Calculated properties

Si2CN4 (#41), tungsten atom occupying a silicon lattice site
functional: r²SCAN with HSE06 band edges
remark: spin-orbit coupling matters here, and is left out; less sure for a partly filled d or f shell; a charge may not be stable; an unsure finite-size correction; the carriers may be the host's own; the host's gap may be too narrow
(2-/3-) CTL above the VBM: 5.50 eV
(2-/3-) CTL below the CBM: 0.27 eV
(3-/4-) CTL above the VBM: 5.72 eV
(3-/4-) CTL below the CBM: 0.05 eV

c-Si, gold substitutional adjacent to an antimony substitutional, lowest formation energy configuration for each q
functional: HSE06
remark: the spin is unsure
(0/-) CTL above the VBM: 0.79 eV
rate of change with pressure of E_T − E_V for the (0/-1) level: 5 meV/GPa
∂(E_CBM − ε(0/-1))/∂P: -23 meV/GPa

Al8SbAs7 (F-43m), C on Al's site, an ordered alloy, on the 16e site with 3 As + 1 Sb neighbours at a mean 2.49 Å
functional: r²SCAN with HSE06 band edges
remark: a charge may not be stable; this method missed its lab check
(0/-) CTL above the VBM: 1.57 eV
(0/-) CTL below the CBM: 0.09 eV

HfZrO4 (#7), carbon atom occupying an oxygen lattice site adjacent to a hydrogen interstitial, O site, 1 Hf + 2 Zr neighbours at a mean 2.11 Å, net moment 0 μB at charge +1 and 1 μB at charge 0
functional: DD-r²SCAN
remark: one charge is never the lowest (negative U)
(+/0) CTL above the VBM: 3.47 eV
(+/0) CTL below the CBM: 2.86 eV

cubic Y2O3 (#206), nickel interstitial
functional: G0W0 from r²SCAN + r²SCAN relaxation energies
remark: a lower state may be missing; less sure for a partly filled d or f shell; the host's gap may be too narrow; not converged with the cell's size; not checked against measurements
(+/0) CTL above the VBM: 3.88 eV

a-SiO2 (1 OH : 6 Si) with a single Sn interstitial, averaged over the lowest-energy site in each cell
functional: HSE06 on r²SCAN geometries
remark: not checked against measurements; the glass is a bond-switching model
(2+/0) CTL above the VBM: 3.57 eV

zincblende ZnS, ruthenium interstitial
functional: DD-RSH-CAM
remark: a lower state may be missing; less sure for a partly filled d or f shell; this method missed its lab check
(2+/+) CTL above the VBM: 1.68 eV
(2+/+) CTL below the CBM: 2.41 eV
(+/0) CTL above the VBM: 2.60 eV
(+/0) CTL below the CBM: 1.49 eV

interstitial Ir in amorphous GeS2, averaged over the lowest-energy site in each cell
functional: PBEsol on r²SCAN geometries
remark: not checked against measurements; a learned potential made the glass; the guest binds to a flaw of the glass in some cells; charge or spin leaves the guest in some cells; a charge between them is left out, as it didn't stay on the guest; inside a band
(3+/+) CTL above the VBM: -0.40 eV

cubic Sc2O3 (Ia-3), Al on Sc's site, on the Sc site with 6 O neighbours at a mean 2.12 Å, net spin 1 μB at charge +1 and 0 μB at charge 0, in a metastable form at charge 0
functional: r²SCAN
remark: this method missed its lab check
(+/0) CTL above the VBM: 0.11 eV
(+/0) CTL below the CBM: 4.33 eV

hexagonal La2O3 (P-3m1), Ge on La's site, net spin 0 μB at charge +1 and 1 μB at charge 0
functional: HISS
remark: one charge is never the lowest (negative U); this method missed its lab check
(+/0) CTL above the VBM: 4.74 eV
(+/0) CTL below the CBM: 1.15 eV

cubic GaAs, sulfur atom occupying an arsenic lattice site adjacent to the gallium vacancy, lowest formation energy configuration for each q
functional: r²SCAN
(-/2-) CTL above the VBM: 0.34 eV
rate of change with pressure of E_T − E_V for the (-1/-2) level: -2 meV/GPa
∂(E_CBM − ε(-1/-2))/∂P: 113 meV/GPa

bixbyite In2O3, nitrogen atom occupying an oxygen lattice site adjacent to the indium vacancy, In site, CN = 6 (O), d_avg = 2.19 Å, M = 1 μB (q = +3), 0 μB (q = +2)
functional: HSE06
remark: it has rearranged away from the named sites; one charge is never the lowest (negative U); the same atoms are lower as another defect; the host itself traps this carrier about as well
(3+/2+) CTL above the VBM: 0.26 eV
(3+/2+) CTL below the CBM: 2.34 eV